Computed values

Task: estimate the DFT-PBEsol result for a (110)-oriented slab of TiSnS4 (about 8 Å thick (on the ordered crystal's own axes), with Te for the outermost S).
Answer: IP 5.6 eV

Task: estimate the DFT-PBEsol result for neutral interstitial P (P_i) in CuPt-ordered In2PAs (28-atom cell, from the pure elements) (remark: doubtful).
Answer: formation energy 2.5 eV

Task: estimate the DFT-PBE result for a neutral Nb vacancy (V_Nb) in ilmenite-type LiNbO3 (40-atom cell).
Answer: total spin magnetic moment of the cell 5 μB and maximum site-projected spin moment 0.809 μB

Task: estimate the SCAN result for MnBiSbTe4 (space group R3m) (remark: doubtful: it includes the strain energy of another functional's geometry).
Answer: E_form -0.2 eV/atom

Task: estimate the LAK result for Sc9Al9S2N16 (space group Cm) (middle pair) (remark: doubtful: it includes the strain energy of another functional's geometry).
Answer: pair binding energy (negative = bound) -1.647 eV

Q: What does DFT-PBE give for LuNi2B2C (space group I4/mmm)?
A: The volume is 11 A^3/atom.

Task: estimate the DFT-PBEsol result for the (110) face of GeSiO4 (space group I41md) (8.6 Å film).
Answer: mean nearest-neighbour (NN) spacing 1.769 Å, distance between the top and bottom atomic planes of the slab 8.369 Å and minimum interatomic distance 1.707 Å

Task: estimate the DFT-PBEsol result for a neutral Zn vacancy (site 5 of 5) in Mg3Zn5S8 (space group Pm) (32-atom cell) (remark: doubtful: the moment doesn't fit the electron count, so bands are partly filled on this k-mesh).
Answer: total spin magnetic moment of the cell 1.559 μB and maximum site-projected spin moment 0.215 μB

Task: estimate the SCAN result for a neutral Si vacancy (V_Si) (site 1 of 2) in SnSi3O8 (space group Cmmm) (24-atom cell, from the pure elements) (remark: doubtful: it includes the strain energy of another functional's geometry).
Answer: formation energy 13.9 eV

Task: estimate the DFT (LDA) result for a two-dimensional crystal of WMoS3Te (space group Pmn21) (2 layers) (remark: doubtful).
Answer: IP 6.1 eV

Task: estimate the DFT-r2SCAN result for Sn incorporated on the Al sublattice (Sn_Al) in Al2AsSb (space group P-4m2) (1 in 16).
Answer: computed largest eigenvalue gap in the neighborhood of the Fermi level 0.750 eV and computed E_gap (HOMO-LUMO) 0.000 eV

Task: estimate the revPBE result for the (100) face of HfO2 (space group P42/nmc) (3.6 Å film).
Answer: surface energy γ 0.8 J/m²